[DFT (r2SCAN)] NaPr(SeO4)2 [P-1]: dNN(Se–O) = 1.63 Å, dNN(Pr–O) = 2.40 Å, dNN(Na–O) = 2.41 Å
[DFT (r2SCAN)] monoclinic magnesium ultraphosphate [P2_1/c, no. 14]: dNN(P–O) = 1.46 Å, dNN(Mg–O) = 2.04 Å
[r²SCAN shifted to the HSE06 gap] trigonal FrRbSeO3 [P-3m1, no. 164]: refractive index at 589 nm (E ⊥ c) = 1.75, c-axis refractive index at 589 nm = 1.66
[r²SCAN+rVV10] monoclinic CsAuS3 [C2/c, no. 15]: n-type DOS effective mass = 1.1 m0, electron effective density of states (Nc) at room temperature = 3e+19 cm⁻³, gap to the next-higher conduction band = 0.09 eV, hole effective mass mh* = 2.3 m0, density of states effective mass of holes = 8.3 m0, Nv at room temperature = 6e+20 cm⁻³